[PBEsol] CsCl-type AlIr, (221) face: surface energy γ = 2.49 J m-2
[r²SCAN] Hf2BN (Cmcm): shear modulus = 147 GPa, Young modulus = 363 GPa
[r²SCAN] Nb2Sr3O8 (R-3m): mass density = 4.70 g/cm³, decomposition energy (negative if stable) = 62 meV per atom, atomisation energy per atom = 6.29 eV atom⁻¹
[r²SCAN] NiMn2 (Pnma): majority-minus-minority spin polarisation of the current = 0.00 %, lowest plasma frequency ω_p along any direction = 1.53 eV, ω_p (maximum over directions) = 1.76 eV, bulk resistivity times mean free path, ρ_0λ = 39.4 10⁻¹⁶ Ω m², ρλ figure of merit along the optimum axis = 33.4 10⁻¹⁶ Ω m², ρλ along the worst axis = 43.3 10⁻¹⁶ Ω m²
[r2SCAN+U] Nb8PdCo7La8Ca8O48 (P1): bulk elastic modulus = 154 GPa
[r²SCAN] RhOsSc2 (Fm-3m), (331) face: work function Φ = 3.89 eV
[r²SCAN] Sn2Te3 (R-3m): enthalpy of formation = -0.22 eV atom⁻¹
[r²SCAN] Al2GaInO6 (C2/c): mass density = 4.79 g/cm³, decomposition energy (negative if stable) = 104 meV per atom, atomisation energy per atom = 5.48 eV atom⁻¹
[r2SCAN+rVV10] 8H-silicon carbide (P6_3mc), (11-21) face (remark: may be polar): surface energy γ = 3.62 J m-2; vs expt.: SiC (hexagonal, P63mc): mean surface energy = 3 J/m²
[r²SCAN] Al5Bi3O12 (Ia-3d): electronic dielectric constant used for the polaron calculation = 4.54, static relative permittivity ε_s entering the polaron model = 35.1, average LO phonon energy = 57 meV
[HSE06] Mg2GeSiN4 (I-42m): calculated lowest direct bandgap = 3.98 eV, mass density = 3.88 g/cm³, decomposition energy (negative if stable) = 123 meV per atom
[r2SCAN+rVV10] KInTe2 (I4/mcm), no spin: enthalpy of formation = -0.88 eV atom⁻¹
[HSE06] HfBa2S4 (I4/mmm): calculated lowest direct bandgap = 1.79 eV, calculated E_g^SOC = 1.63 eV
[PBEsol] Heusler AlHfNi2 (Fm-3m), (331) face, NSP calculation: work function Φ = 4.33 eV
[r²SCAN] Co9Cu3O16 (C222), V_O[0], in the oxygen-rich limit: E_form = 3.70 eV
[r2SCAN+rVV10] Ga3CuCa4 (Amm2): magnetic moment per atom = 0.03 μB per atom
[the study of a defect (r2SCAN, against HSE06's band edges)] cadmium(II) sulfide (P6_222), H_i: defect formation energy at mid-gap under the most favorable growth conditions = 0.73 eV, ΔE_form(H_i, q = +1, E_F = E_VBM) for a H2 gas reservoir = -0.02 eV
[r2SCAN+rVV10] Sn2Cd2SbAs3 (C2), (010) face: surface energy γ = 0.68 J m-2
[r²SCAN] CuAg2NaTe2 (C2/m): mass density = 6.32 g/cm³, decomposition energy (negative if stable) = 43 meV per atom, atomisation energy per atom = 2.87 eV atom⁻¹
[r2SCAN+rVV10] Y2Ni2Sn (Immm): magnetic moment per atom = 0.00 μB per atom
[r2SCAN+rVV10] CuNb (Pmmn): shear modulus = 58 GPa, Young modulus = 157 GPa
[r²SCAN] TiO2 (P3221): bulk elastic modulus = 7 GPa; vs expt.: TiO2 (rutile, P42/mnm): bulk modulus = 217.1 GPa (adiabatic)
[DD-RSH-CAM] AlMgBO4 (Pnma): calculated band-gap energy = 10.56 eV
[LDA] Ti6C5 (C2/m), (131) face: surface energy γ = 2.27 J m-2
[the study of a defect (r2SCAN, against HSE06's band edges)] spinel magnesium orthogermanate, Al_i: defect formation energy at mid-gap under the most favorable growth conditions = 3.98 eV, formation energy of the interstitial with the Fermi level at midgap, referenced to the pure element = 0.12 eV
[r²SCAN] BiHg2Cs (Pnma), (011) face: surface energy γ = 0.22 J m-2
[r²SCAN] YRbS2 (R-3m), (10-17) face: surface energy γ = 0.47 J m-2
[r²SCAN] Zr15CrPb16O48 (P1), (210) face: surface energy γ = 1.18 J m-2
[HSE06] InTa3O9 (P21/m): calculated band-gap energy = 4.63 eV
[r²SCAN] Al3Co2 (I4/mmm), (001) face: work function Φ = 3.43 eV
[r2SCAN+rVV10] In14Co7Zr9 (Fm-3m): magnetic moment per atom = 0.09 μB per atom
[PBEsol] NbCrCa2O6 (P2_1/c): calculated lowest direct bandgap = 1.11 eV, calculated E_g^SOC = 0.85 eV